compound; symmetry; system; theory; remark; result
a C dangling bond (backed by three Si) near the interface of SiO2 on 4H-SiC(1-100); -; 0.4 Å into the 4H-SiC from interface 1, Fermi level at the VBM of 4H-SiC, against H2 molecules; HISS; "one site in one model; not checked against measurements"; "formation energy from the H-passivated site (charge +1) 2.53 eV; formation energy from the H-passivated site (charge 0) 2.27 eV; formation energy from the H-passivated site (charge -1) 4.51 eV"
bixbyite In2O3; -; scandium incorporated on the indium sublattice, 6-fold O-coordinated In site, mean distance 2.19 Å, total magnetic moment 1 μB for q = +1 and 0 μB for q = 0; HISS; "the host itself traps this carrier about as well; this method missed its lab check"; "transition level above valence band (+1/0) 0.62 eV; transition level below conduction band (+1/0) 2.92 eV"
the gas-phase ion-pair formation e⁻ + TaCl5(AsH3) → TaCl5⁻ + AsH3⁺ + e⁻; -; -; r2SCAN-D4//ωB97X-D3(BJ); not checked against measurements; thermochemical threshold energy at 0 K 7.79 eV
amorphous HfO2 with 6.7 OH per nm²; -; "HfCl4 adsorbed on a full inhibitor layer of (dimethylamino)trimethylsilane (bound by SiMe3(NMe2) + H* → SiC3H9* + C2H7N; 2.5 per nm²), 1.19 nm² cell"; transition-state theory on optB88-vdW//r2SCAN+rVV10; "not checked against measurements; one patch of a glass that a learned potential made; with estimated vibrations"; "Arrhenius activation energy of molecular desorption (250 °C) 1.13 eV; log10 of the rate constant of molecular desorption in s⁻¹ (150 °C) 5.5; log10 of the rate constant of molecular desorption in s⁻¹ (250 °C) 8.1; log10 of the rate constant of molecular desorption in s⁻¹ (350 °C) 9.8"
the aqueous cleavage of the Si-C bond of Si(OSiH3)3-CH3 (a cluster model of a low-k organosilicate) by acid hydrolysis with H3O⁺; -; 3 further explicit waters, etchant at 1 mol/L, direct path with no adduct; DLPNO-CCSD(T)/CBS//B3LYP-D4 plus ωB97M-V/SMD solvation; "this method missed its lab check; the change with temperature is unreliable; probably too high, as the hydronium must stay beside the bond"; "log10 of the Eyring rate per bond in s⁻¹ (80 °C, 1 mol/L of etchant) -19.8; log10 of the Eyring rate per bond in s⁻¹ (160 °C, 1 mol/L of etchant) -15.5"
amorphous Ga-Zn oxide (Ga:Zn = 1:5); -; "Zn atom (bonded to 4 O; 3.93 Å from the defect) at interstitial H (charge -1; as a hydroxyl; nearest metals Zn at 2.5 Å, Zn at 2.5 Å, Zn at 2.6 Å, Zn at 2.6 Å and Zn at 3.1 Å)"; r²SCAN; "such values missed their lab check; a learned potential made the glass; metals trap two of the electrons, and in HSE06 such forms are almost never as stable as charge +1; includes a lasting rearrangement of the glass"; "quadrupole coupling C_Q of ⁶⁷Zn -18.2 MHz; field-gradient asymmetry η 0.34"
O(2×1)/Mo(110) with threefold-hollow adsorption at θ_O = 0.5; -; "surface Mo atom (bonded to O and 10 Mo, and to N of the adsorbate; 1.1 Å below the adsorbate-free surface's top heavy atom; one of 2 alike) beside intact adsorbed N2H4, coverage = 0.89/nm2"; PBEsol ΔSCF on r2SCAN+rVV10 geometries; -; "core-level Mo 3d5/2 binding energy (from the Fermi level, calibrated to one measured line) 228.00 eV; core-level Mo 3d5/2 binding-energy shift (relative to the substrate's own line) 0.10 eV"
TaBr(ads) on Al3Ta(110) with Al termination; -; -; rev-vdW-DF2; -; "shortest bond from adsorbate Ta to surface Al 2.63 Å; Ta-Br bond length within the adsorbate 2.43 Å"
amorphous Ga-Zn oxide (Ga:Zn = 1:1); -; "O atom (bonded to 2 Ga and 2 Zn; 2.91 Å from the defect) at interstitial H (charge -1; as a hydroxyl; nearest metals Zn at 2.3 Å, Ga at 2.3 Å, Ga at 2.5 Å, Ga at 3.2 Å and Zn at 3.3 Å)"; LAK on r2SCAN geometries; "such values missed their lab check; a learned potential made the glass; it may ionize in a larger cell; metals trap two of the electrons, and in HSE06 such forms are almost never as stable as charge +1; includes a lasting rearrangement of the glass"; quadrupole coupling C_Q of ¹⁷O -1.39 MHz
TiO2 (structure type α-PbO2) with Hf-for-Ti substitution at a level of 2 Hf per 8 f.u.; -; one quasi-random cell, stress-free, space group Pc; r2SCAN+rVV10; "not checked against measurements; the α-PbO2-type cell's phonons weren't tested"; "shortest lattice constant 4.650 Å; middle lattice constant 4.947 Å; longest lattice constant 5.555 Å; volume per formula unit 31.94 Å³; largest displacement from an ideal site 0.16 Å"
a-W80C20; -; quenched from the melt; r2SCAN on PBEsol geometries; a learned potential made the glass; "rough share of the projected density of states at the Fermi level (on W) 97 %; rough share of the projected density of states at the Fermi level (on C) 3 %"
β-Si3N4; -; phosphorus incorporated on the silicon sublattice, q = -1, P relaxed off-site to a vacancy–interstitial-like geometry, no electron–phonon scattering, defect density 1e20 cm⁻³; r2SCAN + T-matrix and Boltzmann transport; "this method missed its lab check on dopants that give free carriers; the defect's scattering is probably a little low; this method makes the pure crystal's conductivity far too high"; "lattice thermal conductivity at 300 K (perpendicular to c) 85.7 W/(m K); lattice thermal conductivity at 300 K (along c) 170 W/(m K)"
ferroelectric LiNbO3; -; magnesium incorporated on the lithium sublattice; DD-RSH-CAM; this method missed its lab check on levels; "zero phonon line (hole capture at charge 0) 5.33 eV; relaxation energy (hole capture at charge 0) 0.88 eV; mean phonon energy (hole capture at charge 0) 92 meV; lower bound on the Huang Rhys factor (hole capture at charge 0) 9.6; classical barrier to nonradiative capture (hole capture at charge 0) 5.66 eV; emission peak if radiative (hole capture at charge 0) 4.46 eV"
O-adsorbed Al(100) (θ = 25.1 O/nm², initially adsorbate-free surface); -; removal of one surface atom as Al(g), 1.27 nm^2 surface supercell; r2SCAN+rVV10; "not checked against measurements; a rebuilt layer, which a real surface needn't reach; an upper bound"; removal energy (at the easiest site found, with any ligands taken from the surface) 4.79 eV
Ni4Au2Si7; C2/m; r2SCAN structure, axes b < c < a; r2SCAN + Boltzmann transport with a constant mean free path; "this method missed its lab check; so anisotropic that a polycrystal's value can lie far from the mean"; "apparent carrier density from the size of the mean Hall coefficient at 295 K 0.793 ×10²² cm⁻³; Hall mobility at 295 K per nm of mean free path 3.18 cm²/(V s)"
gaseous InH3(py); -; name: trihydrido(pyridine)indium; ωB97M-V//ωB97X-D3(BJ); -; "C 2p share of the extra electron's orbital in the relaxed anion 71 %; N 2p share of the extra electron's orbital in the relaxed anion 25 %; root-mean-square radius of the extra electron's orbital in the relaxed anion 2.0 Å"